Within DFT-PBEsol, orthorhombic BaBeCaN2 [Cmcm] (remark: doubtful: the cell and its end members may not have kept one structure) is found to have a mixing enthalpy with respect to I4/mmm Ba2BeN2 and I4/mmm Ca2BeN2 of 77.12 meV per atom.